Mn at the Σ5 (210)[001] symmetric tilt grain boundary in fcc Rh, substituting on the most open Rh site, one solute atom per 0.81 nm²; r²SCAN (remark: this method missed its lab check); segregation energy relative to a substitutional site in bulk Rh (negative = favorable segregation) -0.10 eV
titanium at the coincidence-lattice interface of rhodium (111) with the (0001) face of β-phase Si₃N₄, 1.56 nm² of interface per solute atom, surface cell ratio 25:3, relative rotation 30°, residual Si₃N₄ strain 2% / 2%; RPBE (remark: not checked against measurements; an idealized interface, with no sites tried inside the Si3N4); lowest segregation energy, referenced to a substitutional site in bulk Rh (negative values favour segregation) -0.52 eV
Si at the coincidence interface of Rh(111) with Si-terminated 3C-SiC(111), substituting at the most open Rh lattice site, areal density one solute per 0.75 nm², 4:3 cell matching, rotation angle 30°, SiC in-plane strains of 0.7% and 0.7%; r²SCAN (remark: not checked against measurements; an idealized interface, with no sites tried inside the SiC); segregation energy relative to a substitutional site in bulk Rh (negative = favorable segregation) 0.16 eV
Cl at the coincidence interface of Rh(111) with N-terminated WC-type TaN(0001), one solute atom per 1.00 nm², matched at 16:13 surface cells, rotated by 13.9°, TaN strained by 1.5% and 1.5%; RPBE (remark: not checked against measurements; an idealized interface, with no sites tried inside the TaN); lowest segregation energy, referenced to a substitutional site in bulk Rh (negative values favour segregation) -1.61 eV